Computed values

methylated amorphous SiO₂ as a model for SiOCH, with 2.8 Si–CH₃ nm⁻² and 1.4 OH nm⁻², reaction Ru(tmm)(CO)3 → Ru(tmm)(CO)2* + CO (Ru(tmm)(CO)3 = tricarbonyl(trimethylenemethane)ruthenium) at a full inhibitor layer of (tert-butyl)(dimethylamino)dimethylsilane (bound by SiMe2(tBu)(NMe2) + H* → SiC6H15* + C2H7N; 0.7 per nm²), 1.45 nm² supercell, gas pressure 10 Pa / transition-state theory on ωB97M-V//r2SCAN+rVV10 (remark: not checked against measurements; a spectator ligand has slipped on or left its metal; from a constrained structure, not a true saddle; one patch of a glass that a learned potential made; the constraint may raise the top; the slab may have a lower form; the true top may be higher; with estimated vibrations) / Arrhenius activation energy of the reaction from the adsorbed state (250 °C) 2.12 eV / log10 of the rate constant of the reaction from the adsorbed state in s⁻¹ (250 °C) -7.3 / log10 of the reaction probability per collision (250 °C) -20.0